## amorphous oxide of Ga and Zn in the atomic ratio 2:1, Ga atom (bonded to 5 O; to 4 O without the defect; 3.68 Å from the defect) at an O vacancy (charge +2; the missing O was bonded to 2 Ga and 1 Zn; nearest metals Ga at 1.9 Å, Ga at 2.1 Å, Zn at 2.5 Å, Ga at 3.4 Å and Ga at 3.5 Å)
LAK on r2SCAN geometries results
remark: such values missed their lab check; a learned potential made the glass; the sign means little, as η is near 1
⁷¹Ga QCC (C_Q): 17.2 MHz

## beta-Si3N4 in P63/m, C on Si's site next to Ti on Si's site, charge +1, spin 1/2, about C1 symmetry, nucleus: Si with 4 N at 1.72 to 1.73 Å, 1.72 Å from the atom with the most spin, the lower in isotropic coupling's size of 2 such
DD-PBE0 on HSE06 geometries results
remark: the isotropic part lacks core polarization
²⁹Si isotropic hyperfine coupling constant: 30.4 MHz
anisotropic part b of the silicon-29 hyperfine interaction (where A∥ = a + 2b): 0.69 MHz

## amorphous oxide with a metal composition of In:Ga:Zn = 3:2:1, H atom (neighbours Zn at 1.63 Å (which has 3 O), Ga at 1.78 Å (4 O); nearest O at 2.48 and 2.54 Å; H at 1.60 Å) at an O vacancy holding two H (charge +2; as one H on metal and a hydroxyl; the missing O was bonded to 1 In, 1 Ga and 1 Zn; nearest metals Zn at 1.9 Å, Ga at 1.9 Å, In at 2.3 Å, Ga at 3.3 Å and In at 3.7 Å)
DFT-r2SCAN results
remark: such values missed their lab check, which had only other elements; a learned potential made the glass
C_Q(²H): 0.076 MHz
η_Q: 0.27

## MgO, Sc-for-Mg substitution, charge +1, atom: O with 1 Sc at 2.10 Å and 5 Mg at 2.12 to 2.14 Å, 2.1 Å from the defect
DFT-r2SCAN results
ground-state partial charge on oxygen from Bader analysis: -1.60 e
defect-induced change in the Bader charge on oxygen: 0.07 e

## transition state of the gas-phase oxidative addition Ir(Me-amd)(CO) + CH3OH → IrH(Me-amd)(CH3O)(CO), singlet path; Me-amd: N,N'-dimethylacetamidinate
ωB97X-D3(BJ) results
imaginary frequency magnitude: 1163 1/cm
q_Hirshfeld (first reactant fragment): 0.08 e

## substitution step from [TeO(H3SiO4)(OH)4]⁻ to [TeO(H3SiO4)2(OH)3]⁻ in water (H4SiO4 consumed, H2O released), ligand, in any protonation state: silicate
PBE0-D3(BJ)/SMD//B3LYP-D4 with no outer waters results
remark: not checked against measurements, and ωB97M-V/SMD's mean absolute error on binding constants is 9.3 log units
common logarithm of the reaction equilibrium constant at 25 °C: 1.0

## bare Si(111), with adatoms and rest atoms (2×2), etch step CH2F2(g) → CH2F (on 1 Si) + F (on 1 Si) (CH2F2 breaking its C-F bond), 1.54 nm² cell
r2SCAN+rVV10 results
remark: not checked against measurements
intrinsic barrier from the adsorbed state: 0.73 eV
E_TS − E_separated reactants: 0.45 eV
activation energy of the reverse reaction: 3.78 eV
effective barrier, defined as the largest rise from any state to a later state: 0.73 eV

## amorphous oxide of Ga and Zn in the atomic ratio 1:1, metal with a share of the trapped electrons at an O vacancy holding one H (charge -1; with two electrons trapped on metals)
r2SCAN ΔSCF results
remark: not checked against measurements; a learned potential made the glass; without the cell's charged background, about 0.2 eV higher per unit of positive charge; some sites include a lasting rearrangement of the glass
ΔE_B(Ga 2p) relative to the Ga average in the defect-free film (mean of 29 sites where the atom is Ga): -0.52 eV
min. ΔBE(Ga 2p) (29 Ga sites, vs. mean Ga BE of the defect-free film): -1.13 eV
Ga 2p core-level shift (CLS) from the mean Ga 2p BE of the defect-free film, maximum across the 29 sites that are Ga: 0.01 eV
mean core-level binding-energy shift ΔE_B of Ga 2p (6 sites bonded to 2 O and 1 H, zero at the Ga average of the defect-free film): -0.34 eV
ΔE_B(Ga 2p) relative to the Ga average in the defect-free film (mean of the 21 sites coordinated to 3 O): -0.58 eV

## the reactant complex of the gas-phase protolysis RhF6 + (CH3)2NNH2 → Rh(CH3N(CH3)NH)F5 + HF, quartet
ωB97X-D3(BJ) results
Rh–F separation for the bond that undergoes scission in the reaction: 1.91 Å
Mayer bond order (MBO) of the Rh–F bond cleaved during the reaction: 0.62
H–N separation for the bond that undergoes scission in the reaction: 1.03 Å
Mayer bond order (MBO) of the H–N bond cleaved during the reaction: 0.92
Rh-N internuclear distance for the bond formed in going from reactants to products: 3.47 Å
Mayer bond order for the rhodium–nitrogen bond established in the course of the reaction: 0.00

## amorphous oxide with a metal composition of In:Ga:Zn = 5:1:6, Ga atom (bonded to 4 O; 3.82 Å from the defect) at interstitial H (charge -1; as H on metal; nearest metals Zn at 1.6 Å, Zn at 1.9 Å, In at 2.0 Å, Zn at 2.2 Å and In at 3.4 Å)
LAK on r2SCAN geometries results
remark: such values missed their lab check; a learned potential made the glass; usually not the lowest form at this charge
⁷¹Ga QCC (C_Q): -6.4 MHz

## amorphous oxide with a metal composition of In:Ga:Zn = 3:1:2, Zn atom (bonded to 4 O; 2.31 Å from the defect) at interstitial H (charge +1; as a hydroxyl; nearest metals Zn at 2.3 Å, Zn at 2.5 Å, Zn at 2.8 Å, Ga at 3.1 Å and Zn at 3.1 Å)
DFT-r2SCAN results
remark: not checked against measurements; a learned potential made the glass; without the cell's charged background, about 0.2 eV higher per unit of positive charge; with the core hole its sign may differ
initial-state Zn 1s core-level binding energy shift relative to the Zn average in the defect-free film: 0.48 eV
change in the atom's initial-state Zn 1s binding energy on introducing the defect: 0.23 eV

## amorphous Al2O3 on an amorphous InGaZn4O7 substrate, Zn atom (bonded to 3 O at 2.00 to 2.05 Å and 1 Zn at 2.78 Å; 1.7 Å from the defect's centre; 1.4 Å into the amorphous InGaZn4O7 from the interface) at an O vacancy (charge 0; 2.2 Å into the amorphous InGaZn4O7 from the interface) in a stack
r2SCAN ΔSCF on HSE06 geometries results
remark: atoms' shifts narrowly missed their lab check; one small model of the interface
Zn 2p XPS peak shift toward higher binding energy from the average position inside the amorphous InGaZn4O7 before the defect is introduced: 0.42 eV

## AlN, pair made of a B-for-Al substitution and a Hf-for-Al substitution, charge 0, spin 1/2, about C1 symmetry, nucleus: Hf with 5 N at 2.06 to 2.82 Å, part of the defect and with the most spin
r2SCAN on HSE06 geometries results
site spin magnetisation (Voronoi-cell integration): 0.387 electrons

## amorphous InGaZnO4, reaction Ga-O + H2O → Ga-OH + H-O of one molecule with one Ga-O bond, at one 1.84 Å bond picked as typical, with the attacked Ga bonded to 4 O, and the leaving O to 2 Ga and 1 Zn at angles of 115° and 122° to the bond
r2SCAN+rVV10 results
remark: this method missed its lab check on reaction energies; a learned potential made the glass; other bonds change too; the search is unsure in glasses with a metal; the attacked bond doesn't fully break
energy of the product minus that of the free molecule plus the empty glass: 0.78 eV

## Si2N2O in Cmc2_1, No. 36, pair made of an Al-for-Si substitution and an O-on-N antisite, +1 charge state, S = 1/2, symmetry close to C1
r2SCAN on HSE06 geometries results
net unpaired spin on all aluminum atoms combined: -0.01 electrons
net unpaired spin on all nitrogen atoms combined: 0.92 electrons
net unpaired spin on all oxygen atoms combined: 0.11 electrons
net unpaired spin on all silicon atoms combined: -0.02 electrons

## amorphous oxide of In and Zn in the atomic ratio 1:3, Zn atom (bonded to 3 O and 1 H; to 4 O without the defect; 1.68 Å from the defect) at an O vacancy with one H 3.7 Å away (charge -1; as H on metal; the missing O was bonded to 4 Zn; the metals nearest to the vacant site are Zn at 1.3 Å, Zn at 1.7 Å, Zn at 1.7 Å, Zn at 2.8 Å and In at 3.3 Å)
LAK on r2SCAN geometries results
remark: such values missed their lab check; a learned potential made the glass; it may ionize in a larger cell; metals trap two of the electrons, and in HSE06 such forms are almost never as stable as charge +1; includes a lasting rearrangement of the glass
⁶⁷Zn quadrupole coupling C_Q (eQV_zz/h): 10.2 MHz